{"formula": "clean amorphous HfO2 surface", "case": "ligand transfer O* + NbF5 → O-NbF4* + F*, which hands F to a top Hf atom (originally bonded to 5 O), surface area of 1.19 nm² per cell", "xc": "RPBE//r²SCAN+rVV10", "remark": "not checked against measurements; one patch of a glass that a learned potential made", "reaction energy (from the separated reactants to the product) [eV]": -1.45}
{"formula": "the first transition state in the aqueous cleavage of the Ga-O bond of Ga(OH)2(H2O)-OSn(OH)3 (a cluster model of an oxide of In, Ga, Zn or Sn, such as IGZO or ITO) by HF", "case": "3 further explicit waters, etchant at 1 mol/L, a path on which the metal first binds the new group; at this point: Ga-F forms and H transfer", "xc": "B3LYP-D4/C-PCM", "Ga-O distance (bond to the leaving group) [Å]": 1.897, "magnitude of the imaginary frequency [cm-1]": 103, "Ga-F distance (forming bond) [Å]": 2.533, "angle between the forming bond and the bond to the leaving group [degrees]": 77}
{"formula": "zinc-blende InP", "sg": "F-43m", "case": "Ga on P's site, net spin 3 μB at charge +1 and 2 μB at charge 0", "xc": "r²SCAN + one-dimensional multiphonon theory with HSE06 coupling", "remark": "the same atoms are lower as another defect; the spin is unsure; from an extrapolated curve; other routes probably dominate; such values missed their lab check badly, and real capture can be far faster", "direct multiphonon capture cross-section at 300 K (electron capture at charge +1) [cm²]": 3.2e-20}
{"formula": "aqueous species SiH(GeH3)(SiH3)–GeH3", "case": "reactant state, dash marks the bond to be attacked", "xc": "ωB97M-V/SMD//B3LYP-D4", "Si-Ge Wiberg bond order (bond to the leaving group)": 0.99, "intrinsic atomic orbital charge on the central Si [e]": 0.09, "intrinsic atomic orbital charge on the leaving Ge [e]": 0.25, "HOMO energy [eV]": -9.526, "LUMO energy (may be a diffuse state) [eV]": 1.182}
{"formula": "Rh + Re system (two neutral atoms in free space)", "case": "lowest-energy spin-unrestricted solution found", "xc": "scalar-relativistic r²SCAN", "expectation value of S² (1.5 Å apart)": 2.01, "expectation value of S² (1.6 Å apart)": 2.01, "expectation value of S² (1.8 Å apart)": 6.04, "expectation value of S² (2 Å apart)": 6.27, "expectation value of S² (2.2 Å apart)": 6.46}
{"formula": "I-exchanged Si(111):H (one H per top Si atom) with 2.6 H per nm² converted to I", "case": "removal of one surface atom as SiI(g), surface area of 1.15 nm² per cell", "xc": "rev-vdW-DF2//r²SCAN+rVV10", "remark": "not checked against measurements; an upper bound", "removal energy (at the easiest site found, with any ligands taken from the surface) [eV]": 5.91}
{"formula": "a-Si3N4 with an areal density of 4.3 per nm² for NH2 and 4.3 per nm² for NH", "case": "reaction N-H* + MoCp2H2 → N-MoH2(C5H5)* + CpH (MoCp2H2 = bis(cyclopentadienyl)dihydridomolybdenum), 1.16 nm² surface unit cell, gas-phase pressure of 10 Pa", "xc": "transition-state theory on ωB97M-V//r²SCAN+rVV10", "remark": "r2SCAN+rVV10 missed its lab check on sticking probabilities; its edge-sharing tetrahedra may be unusually reactive; one patch of a glass that a learned potential made; the slab has a lower form", "log10 of the net rate per site in s⁻¹, ignoring competing reactions (150 °C)": -22.2, "log10 of the net rate per site in s⁻¹, ignoring competing reactions (250 °C)": -18.3, "log10 of the net rate per site in s⁻¹, ignoring competing reactions (350 °C)": -15.6, "log10 of the net rate per site in s⁻¹, ignoring competing reactions (450 °C)": -13.6}
{"formula": "MgO (magnesium oxide)", "sg": "Fm-3m", "case": "cleavage along the (210) plane, cleaved between atomic layers 0.94 Å apart, each surface terminated by both Mg and O", "xc": "DFT-r2SCAN", "rigid separation energy (at a rigid opening of 1.05 Å) [J/m²]": 2.508, "rigid separation energy (at a rigid opening of 1.4 Å) [J/m²]": 3.145, "rigid separation energy (at a rigid opening of 1.9 Å) [J/m²]": 3.708, "rigid separation energy (at a rigid opening of 2.6 Å) [J/m²]": 4.080, "rigid separation energy (at a rigid opening of 3.6 Å) [J/m²]": 4.250, "rigid separation energy (rigidly separated, far apart) [J/m²]": 4.298}
{"formula": "SiF3N(CH3)2* fragmentation step giving N(CH3)2* + SiF3* on a CoSi(100) slab with an Co/Si mixed termination", "xc": "optB88-vdW//rev-vdW-DF2", "remark": "the same calculation in rev-vdW-DF2 missed its lab check; the saddle is mainly another motion than the bond's breaking", "activation barrier from the adsorbed reactant [eV]": 0.59, "energy of the transition state relative to the gas-phase reactant [eV]": -0.41}
{"formula": "the gas-phase dissociation SiH2(NEtMe) → SiH2 + NEtMe", "xc": "ωB97M-V//ωB97X-D3(BJ)", "remark": "not checked against measurements", "bond dissociation energy at 0 K [eV]": 2.82}
{"formula": "Mn + Ge system (two neutral atoms in free space)", "case": "most stable electronic state found, E = 0 for the dissociated atoms", "xc": "scalar-relativistic PBE0", "remark": "not checked against measurements", "interaction energy (1.2 Å apart) [eV]": 39.95, "interaction energy (1.3 Å apart) [eV]": 25.50, "interaction energy (1.4 Å apart) [eV]": 15.98, "interaction energy (1.5 Å apart) [eV]": 9.827, "interaction energy (1.6 Å apart) [eV]": 5.818, "interaction energy (1.8 Å apart) [eV]": 1.149}
{"formula": "hydroxylated m-ZrO2(-111), bridging OH coverage 4.5 nm⁻²", "case": "reaction MoO2Cl2 → MoO2Cl* + Cl*, A = 1.33 nm² per cell", "xc": "HSE06-D3(BJ)//r²SCAN+rVV10", "remark": "r2SCAN+rVV10 missed its lab check on barriers; includes a rearrangement of the surface; other bonds change too", "activation barrier (from the adsorbed state) [eV]": 0.51}